Computed values

At the PBEsol level, W2TiRuO8 in Cm shows a near-Fermi-level density of states (DOS, window half-width ≈ 0.4 eV) of 0.289 states/eV per atom.

At the rev-vdW-DF2 level, YSc2N3 in I4/mmm (+1.6% biaxial strain parallel to (001)) shows a softest optical mode frequency at q = 0 (negative if unstable) of 129.9 cm-1.

According to r²SCAN, WCTe in Cmc2_1 has a theoretical band gap of 0.0 eV.

At the PBE level, MgCuO2 in P3m1 shows a cell volume per atom of 12 Å3/atom.

According to LDA, ScTaO4 (scandium tantalate) in P-4m2 (remark: without LO-TO splitting) has an ω_max(Γ) of 697 cm-1.

At the PET-MAD-S 1.6+D3(BJ) (machine-learned potential) level, InGaTe2 in R3m shows a cell volume per atom of 33 Å3/atom.

At the PBEsol level, Be3Mg in P-6m2 shows a near-Fermi-level density of states (DOS, window half-width ≈ 0.2 eV) of 0.145 states/eV per atom.

At the PBEsol level, MnO (manganese monoxide) in Pmc2_1 (remark: doubtful) shows a c-axis lattice parameter of 5.508 angstrom.

According to SevenNet-0 (machine-learned potential), Rb2PbSeSO6 in R-3m has a cell volume per atom of 19 Å3/atom.

According to PBE, FePd3 in Pm-3m (lattice parameters set to FeCo3 values) has a total magnetic moment per atom of 1.0 μ_B/atom. Experimentally, unstrained FePd3 (Cu3Au type, Pm-3m) has a saturation moment per atom of 1.1 μB (polycrystal, atomically ordered, extrapolated to 0 K, magnetisation).

At the PBE+D2 level, γ-iron shows a near-Fermi-level density of states (DOS, window half-width ≈ 0.2 eV) of 1.621 states/eV per atom, a mean Fermi velocity ⟨vF⟩ of 3.799 10⁵ m/s, a spin polarization near EF of -8.20 % and a highest spin moment of any atom of 0.449 μ_B. As measured, it has an ordered moment of 0.7 μB (γ (fcc), for Fe, approximate, metastable γ-Fe at low temperature).

According to PBE, Hf2ZrTiO8 in I-42m (-0.8% uniaxial strain along [100]) has a reciprocal of the direction-averaged inverse hole effective mass of 1.691 m₀, an energy relative to the unstrained structure of 0.460 meV per atom and a σ (uniaxial, tension positive) of -1.627 GPa.

At the SevenNet-0 (machine-learned potential) level, PdZrP2 in P4/nmm shows a softest optical mode frequency at q = 0 (negative if unstable) of -52.89 cm-1.

At the CHGNet 0.3.0 (machine-learned potential) level, Ti2GeO6 in C222 (+1.2% uniaxial strain parallel to [100]) shows a cell volume per atom of 19 Å3/atom.

At the PBE level, Hf2CoPd3Si4 in C222 shows a theoretical band gap of 0.0 eV.

At the PBE+D3(BJ) level, Cu2CdSnS4 (CCdTS) in P-3m1 (under 5 GPa) (remark: doubtful) shows an electronic DOS g(EF) of 0.564 states/eV per atom.

At the r²SCAN level, LiScAuSn in F-43m shows a near-Fermi-level density of states (DOS, window half-width ≈ 0.2 eV) of 0.502 states/eV per atom and a mean Fermi velocity ⟨vF⟩ of 4.458 10⁵ m/s.

At the MACE-MPA-0 (machine-learned potential) level, ordered Mg0.5Zn0.5O in P3m1 (P3m1 site ordering, fraction of unlike pairs = 50%) shows a cell volume per atom of 12 Å3/atom.

According to PBE, WMo in Cmmm (-1.2% biaxial strain in the (001) plane) has a softest optical mode frequency at q = 0 (negative if unstable) of 138.7 cm-1.

At the PBE level, ordered Ge0.5Si2.5N4 in Pm shows an effective mass of electrons of 0.46 m₀.

At the r²SCAN level, LiZnVO4 (lithium zinc vanadate) in P4_122 shows a highest spin moment of any atom of 0.000 μ_B.

According to MACE-MPA-0 (machine-learned potential), Sr2ScNbO6 in I4/m has a formation energy of -3.2 eV atom⁻¹.

At the PBEsol level, CrNbTe2O10 in P4 shows a ρ_calc of 5.224 g/cm³, a mean nearest-neighbour (NN) spacing of 1.814 angstrom, a c-axis lattice parameter of 3.916 angstrom and a mean bond length between the Te site and its 4 nearest neighbours of 1.948 angstrom.

According to PET-OMAD-S (machine-learned potential), ilmenite sodium antimonate in R-3 (+2.4% (0001) biaxial strain, out-of-plane dimension fixed) has a softest optical mode frequency at q = 0 (negative if unstable) of 139.1 cm-1.